First-principles data

According to derived from r²SCAN and from AFQMC on cohesion (with the RPA's size correction), 3C-silicon carbide has a cohesive energy per unit volume (AFQMC) of 0.626 eV/Å³.
At the derived from r²SCAN and from AFQMC on cohesion (with the RPA's size correction) level, aluminum antimonate (space group I4₁md) shows a cohesive energy per unit volume (AFQMC) of 0.512 eV/Å³.
At the derived from r²SCAN and from AFQMC on cohesion (with the RPA's size correction) level, Si₂(CN₂)N₂ (space group Aea2) shows a cohesive energy per unit volume (AFQMC) of 0.449 eV/Å³.
At the derived from r²SCAN and from AFQMC on cohesion (with the RPA's size correction) level, CaB₂C₂ (space group I4/mcm) shows a cohesive energy per unit volume (AFQMC) of 0.583 eV/Å³.
At the derived from r²SCAN and from AFQMC on cohesion (with the RPA's size correction) level, BeO (space group P42/mnm) shows a cohesive energy per unit volume (AFQMC) of 0.869 eV/Å³.